According to DFT-PBEsol, CsRbAgSbCl6 (F-43m) (remark: doubtful: the cell and its end members may not have kept one structure) has an energy of mixing from Cs2AgSbCl6 and Rb2AgSbCl6 in the Fm-3m structure of 0.209 meV/atom.